Simulation summary

crystal & case & functional & remark & result \\
\hline
isolated system of one neutral titanium atom and one neutral tantalum atom & lowest electronic state found, classical scattering by the repulsive part of the potential, Ta striking Ti at rest, by laboratory energy & scalar-relativistic r²SCAN & not checked against measurements & elastic stopping cross section at 478 eV 625 eV Å²; elastic stopping cross section at 1434 eV 1220 eV Å²; elastic stopping cross section at 4780 eV 2320 eV Å²; elastic stopping cross section at 14341 eV 3730 eV Å² \\
amorphous In-Ga-Zn-O (In:Ga:Zn = 1:3:2) & O atom (of a hydroxyl; neighbours Zn at 2.02 Å (which has 4 O), Ga at 2.14 Å (6 O), In at 2.28 Å (5 O); H at 0.972 Å; 0.97 Å from the defect) at interstitial H (charge +1; as a hydroxyl; nearest metals Zn at 2.4 Å, Zn at 2.5 Å, Ga at 2.6 Å, Zn at 2.7 Å and In at 2.7 Å), 1 eV broadening, energy scale calibrated to ZnO's measured peak & LAK with a full core hole on r²SCAN geometries & such values missed their lab check; a learned potential made the glass & O K-edge absorption onset at a cross section of 0.25 Mb 533.12 eV; O K-edge XAS intensity-weighted average energy (IWAE, 528–548 eV) 539.34 eV; O K-edge XAS peak position (1st of 3 peaks) 537.0 eV; O K-edge photoabsorption peak location (no. 2 of 3) 540.1 eV; energy position of peak 3 of 3 in the O K-edge absorption spectrum 544.0 eV \\